Computed values

Crystal & Symmetry & System & Theory & Remark & Surface energy per unit area [J m⁻²] \\
\hline
chlorine cyanide (CNCl) & Pmmn & (010) surface & r2SCAN+rVV10 & - & 0.11 \\
Co$_{2}$Be(101) & I4/mmm & - & r2SCAN & - & 2.72 \\
Ni$_{3}$Ga$_{2}$As(10$\bar{1}$0) & P$\bar{6}$m2 & no spin & r2SCAN & - & 1.46 \\
C2S (Ca$_{2}$SiO$_{4}$) & P$\bar{4}$2m & (101) surface & r2SCAN & may be polar & 1.33 \\